First-principles data

PBEsol gives a (100) film of Y2Ge3N4O3 (about 8 Å thick (on the ordered crystal's own axes)) a lattice parameter along the a axis of 5.053 angstrom, a b-axis length of 7.824 angstrom, a mean nearest-neighbor separation of 1.833 angstrom and a geometric thickness (center to center of the outermost atoms) of 6.686 angstrom.

HSE06 predicts that the point defect Fe_{Ru} in RuAgF6 (P-31c) (1 in 6) has a calculated largest energy gap near the Fermi level of 0.986 eV, a calculated E_LUMO − E_HOMO of 0.986 eV, a total spin moment per cell of 18 μB and a maximum site-projected spin moment of 3.378 μB.

PBEsol predicts that Sr4Pt2Cu6PbAs7 (Cm) (far pair) (remark: doubtful: the cells may differ in a second way, such as a distortion that only some of them made, so their differences needn't come from the stated change) has an E_int of the pair (< 0 for attraction) of -0.216 eV.

DD-r²SCANH gives In3Al5PAs7 (Pm) a calculated largest energy gap near the Fermi level of 2.102 eV and a calculated E_LUMO − E_HOMO of 2.102 eV.

r²SCAN+D3(BJ) predicts that CaPtP (Pmc2_1) has a mean atomic volume of 19.4 Å³/atom.

mBEEF predicts that Ag4Al3 (Cm) has an electronic density of states near the Fermi level (within about 0.2 eV) of 0.300 states/eV per atom.

r²SCAN+D3(BJ)-ATM predicts that the (010) surface plane of TiMoAl2 (Imm2) (10.5 Å film) has a work function Φ of 4.34 eV.

optB88-vdW gives the point defect Bi_{i}× in Sc6PtBi2 (P31m) (27-atom cell, from the pure elements) (remark: doubtful: it includes the strain energy of another functional's geometry) a defect formation enthalpy ΔHf of 1.54 eV.

r²SCAN gives the point defect O_{N} (site 2 of 2) in Ta2CN (P-6m2) (8.33% O) an electronic density of states near the Fermi level (within about 0.4 eV) of 0.452 states/eV per atom.

r²SCAN predicts that the (010) surface plane of Cu2ZnSnSeTe3 (Cm) (8.5 Å film) has an ionization potential (IP) of 4.80 eV.

HSE06 predicts that Al2BAs3 (Imm2) has a calculated Eg (direct) of 1.785 eV.

HSE06 predicts that the point defect Ag_{Ca} in Ca2Cu3O5 (Cmmm) (1 in 8) has a ΔE_sub of 6.37 eV.

LDA gives the point defect Re_{In} in delafossite AgInO2 (1 in 7) (remark: doubtful: the moment doesn't fit the electron count, so bands are partly filled on this k-mesh) a total spin moment per cell of 2.943 μB and a maximum site-projected spin moment of 2.192 μB.

PBEsol predicts that the point defect La_{i}× in LaPtSb (P6_3mc) (24-atom cell, from the pure elements) has a defect formation enthalpy ΔHf of 2.22 eV.

HSE06+D3(BJ) gives a two-dimensional structure of AcSbOSe2 (P4/nmm) (1 layer) an ionization potential (IP) of 5.27 eV.

optB88-vdW gives the point defect Au_{Ni} (4-fold site) in Ni5B3 (Fmmm) (1 in 20) (remark: doubtful: it includes the strain energy of another functional's geometry) a ΔE_sub of 2.71 eV.

r²SCAN predicts that TaCr2S6 (P-31m) has an electronic density of states near the Fermi level (within about 0.4 eV) of 0.378 states/eV per atom, a spin polarization P close to the Fermi level of 75.60 % and a maximum site-projected spin moment of 2.824 μB.

r²SCAN+D3(BJ)-ATM predicts that the point defect Br_{O} in delafossite CuAlO2 (R-3m) (1 in 14) has a calculated largest energy gap near the Fermi level of 0.898 eV and a calculated E_LUMO − E_HOMO of 0.000 eV.

r²SCAN gives the (001) surface plane of MgScGa (Pnma) (12.4 Å film) an electronic density of states near the Fermi level (within about 0.2 eV) of 0.797 states/eV per atom.

HSE06 gives the (100) surface plane of Mg2C3 (C2/m) (9.3 Å film) a calculated bandgap of 1.61 eV.

HSE06 predicts that the (100) surface plane of CaAuGa (C2/m) (7.7 Å film) has a calculated bandgap of 0.00 eV.

PBEsol+DMFT predicts that Mg2NiO4 (Imma) has a maximum long-time d-shell magnetic moment in the paramagnetic phase of 0.000 μB and a largest instantaneous d-electron local moment of 1.177 μB.

LDA gives AuCu2Al3 (P4/mmm) an electronic density of states near the Fermi level (within about 0.4 eV) of 0.266 states/eV per atom.

PBEsol+D3(BJ) predicts that K2Ca2AsP (P4mm) (remark: doubtful: it includes the strain energy of another functional's geometry) has a mixing energy relative to KCaAs and KCaP in the P4/nmm structure of 1.302 meV/atom.

r²SCAN predicts that the point defect S_{F} in elpasolite Rb2NaTiF6 (1 in 24) (remark: doubtful: the cells may differ in a second way, such as a distortion that only some of them made, so their differences needn't come from the stated change) has a ΔE_sub of 2.59 eV.

r²SCAN predicts that the point defect Ti_{Cr} in TaCrB4 (P6/mmm) (1 in 4) has an electronic density of states near the Fermi level (within about 0.4 eV) of 0.245 states/eV per atom, a spin polarization P close to the Fermi level of 13.24 %, a total spin moment per cell of 7.106 μB and a maximum site-projected spin moment of 2.411 μB.

PBEsol gives a neutral Sr vacancy (8-fold site) in Sr4Hf3TiO12 (P-1) (40-atom cell) (remark: doubtful: the moment doesn't fit the electron count, so bands are partly filled on this k-mesh) a total spin moment per cell of 0.924 μB and a maximum site-projected spin moment of 0.078 μB.

PBEsol predicts that the point defect Vac_{O}× (next to 2 Cr and 4 Mg) in Mg6CrNiO8 (P4/mmm) (32-atom cell) has an electronic density of states near the Fermi level (within about 0.4 eV) of 0.159 states/eV per atom, a spin polarization P close to the Fermi level of -31.80 %, a total spin moment per cell of 9.361 μB and a maximum site-projected spin moment of 2.858 μB.

PET-MAD-S 1.6 (machine-learned potential) predicts that the (100) surface plane of BaRuP (P4/nmm) (4.0 Å film) has a specific surface energy of 0.97 J/m².

optB88-vdW predicts that SbTe5 (P2/m) has an electronic density of states near the Fermi level (within about 0.4 eV) of 0.456 states/eV per atom.

r²SCAN gives the point defect P_{Ge} (site 1 of 5) in Sn3Si3CGe5 (Cm) (1 in 15) a lattice parameter along the a axis of 13.16 angstrom, a b-axis length of 4.006 angstrom, a unit cell dimension c of 11.27 angstrom, a mean distance between the dopant and its 4 nearest neighbours of 2.498 angstrom and a change in average atomic volume of -0.450 %.

HSE06 gives Pd2AuZn (P4/mmm) a mean atomic volume of 15.4 Å³/atom.